Simulation summary

SevenNet-0 (machine-learned potential) gives TaRuNiPt in Pmmm (remark: without LO-TO splitting) a top zone-centre optical mode of 209 cm⁻¹.